Calculated properties

Cu2ZnO4 (I41/a) was studied in DFT (r2SCAN), where its energy offset between the first and second valence bands equals 0.00 eV.

1T-germanium diiodide was studied in r²SCAN+rVV10, where its conduction-band effective mass equals 0.35 m0.

Sr4Fe3MoO12 (P4/mmm) was studied in r²SCAN+U, where its N_V (300 K) equals 4.9e+19 cm^-3, its splitting between the top valence band and the next same-spin band equals 0.25 eV and its energy separation between the spin-up and spin-down valence-band maxima equals 0.28 eV.

Zr4IrAu (F-43m) was studied in DFT (r2SCAN), where its density of states at the Fermi level equals 0.76 per eV per atom.

InCrBr2Cl (P4/mmm) was studied in r²SCAN+U+rVV10, where its mean atomic volume equals 26.6 Å^3/atom.

Within hybrid DFT (HSE06), epsilon-magnesium hydroxyphosphate is found to have a calculated E_g (direct) of 7.02 eV and a calculated E_g^SOC of 7.02 eV.

In10GaSn4 (I4/m) was studied in DFT (r2SCAN), where its reflectance trough wavelength equals 570 nm and its R_min at the reflectivity dip equals 63 %.

Ba3Th2UN6 (C2/m) was studied in DFT (r2SCAN), where its max. atomic-sphere spin moment m_s equals 0.86 Bohr magnetons.

Sc5Co5Ga (Cmcm) was studied in DFT (r2SCAN), where its average volume of scandium atoms by Bader partitioning equals 11.9 Å^3, its average volume of cobalt atoms by Bader partitioning equals 20.6 Å^3 and its average volume of gallium atoms by Bader partitioning equals 18.5 Å^3.

Within DFT (r2SCAN), BaCa2Al9 (R-3m) is found to have an elastic shear modulus of 34.4 GPa, an elastic modulus of 86.5 GPa, a Poisson's ratio σ of 0.26, a density ρ of 2.98 g cm⁻³, a bulk modulus B of 59.4 GPa and a universal anisotropy index A^U of 0.22.

IrPt2Sb6 (P-31m) was studied in DFT (r2SCAN), where its calculated E_g^SOC equals 0.00 eV.

Within DFT (r2SCAN), Zn3MnSe4 (I-42m) is found to have an elastic constant C11 of 82.4 GPa, an elastic constant C12 of 51.3 GPa, an elastic constant C13 of 51.5 GPa, an elastic constant C33 of 82.7 GPa, an elastic constant C44 of 34.2 GPa and an elastic constant C66 of 34.3 GPa.